First-principles data

Compound & Symmetry & Method & ΔH$_{f}$ [eV/atom] \\
\hline
hexagonal Ca$_{2}$Mn$_{12}$P$_{7}$ & P-6 & r²SCAN & -0.68 \\
Zr3Cu4 & I4/mmm & r²SCAN & -0.12 \\
monoclinic GdIrI$_{6}$ & C2 & r2SCAN+rVV10 & -0.83 \\
orthorhombic VW$_{5}$Ir$_{6}$ & Immm & r²SCAN & -0.34 \\
HfZr3C2Sb2 & P3m1 & r²SCAN & -0.89 \\
orthorhombic TbErAg$_{2}$S$_{4}$ & Cmm2 & r²SCAN & -1.56 \\
trigonal Mg$_{3}$BiSb & P3m1 & r2SCAN+rVV10 & -0.40 \\
trigonal CdVSbO$_{6}$ & P-31c & r²SCAN & -1.84 \\
orthorhombic BaNi$_{5}$Si$_{3}$ & Cmcm & r²SCAN & -0.53 \\
orthorhombic C$_{10}$H$_{12}$Br$_{6}$N$_{4}$O & Fdd2 & r2SCAN+rVV10 & -0.18 \\
cubic Rb$_{2}$PaWO$_{6}$ & Fm-3m & r²SCAN & -2.75 \\
orthorhombic Ag$_{2}$Ni$_{3}$(HPO$_{4}$)(PO$_{4}$)$_{2}$ & Ima2 & r2SCAN+U & -1.75 \\
Cs3Ag2CaBr9 & P-3m1 & r2SCAN+rVV10 & -1.45 \\
trigonal AlSiS$_{3}$ & P-31m & r2SCAN+rVV10 & -0.92 \\
orthorhombic PuRuGaH$_{2}$ & Cmcm & r²SCAN & -0.52 \\
monoclinic C$_{6}$H$_{7}$Br$_{2}$N & P2$_{1}$/c & r2SCAN+rVV10 & -0.12 \\
PdIr2S4 & Pnma & r²SCAN & -0.45 \\
tetragonal Ba$_{2}$ThHfO$_{6}$ & I4/m & r²SCAN & -3.61 \\
tetragonal lanthanum sulfide chloride (LaSCl) & P4/nmm & r2SCAN+rVV10 & -2.66 \\
NaLaSn2Se4 & P2/m & r2SCAN+rVV10 & -1.17 \\
ScMg2ZrCu2Au2 & P-4m2 & r²SCAN & -0.46 \\
C12H8MnN10 & P-1 & r2SCAN+rVV10 & 0.13 \\
monoclinic Sc$_{6}$GaP$_{2}$Se$_{3}$ & C2/m & r²SCAN & -1.62 \\
tetragonal La$_{2}$PdPt$_{4}$Sn$_{3}$ & P-4m2 & r²SCAN & -0.90 \\
orthorhombic Zr$_{3}$AlC & Cmcm & r²SCAN & -0.68 \\
monoclinic Ba$_{3}$BiPd$_{2}$O$_{9}$ & C2/c & r²SCAN & -1.75 \\
monoclinic Ca$_{2}$NpVO$_{6}$ & P2$_{1}$/c & r2SCAN+U & -3.14 \\
tetragonal Zr$_{2}$FeH$_{5}$ & P4/ncc & r²SCAN & -0.42 \\
tetragonal NiPd$_{4}$Al$_{5}$ & P4/mmm & r²SCAN & -0.84 \\
KNa₂AsBr₆ & R3 & r2SCAN+rVV10 & -1.26 \\
ThRu2GeSi & I4mm & r²SCAN & -0.87 \\
rhombohedral Ba$_{2}$Pd$_{6}$ZnIn & R-3 & r²SCAN & -0.56 \\